formula & symmetry & case & method & remark & result \\
\hline
orthorhombic AuRb₂Cl & Cmcm, orthorhombic & -2.4% uniaxial strain along [010] & DFT (r2SCAN) & without LO-TO splitting & top optical phonon 164 cm-1 \\
In2SnGeTe4 & P2/m & - & DFT (r2SCAN) & - & volume 29.8 Å³/atom \\
cubic RhPSe & P2₁3, cubic & - & DFT (PBEsol) & without LO-TO splitting & top optical phonon 391 cm-1 \\
tetragonal ordered CdS₀.₅Se₀.₅ & I4̄2d, tetragonal & - & evGW0@PBEsol & - & calculated smallest direct gap 1.455 eV \\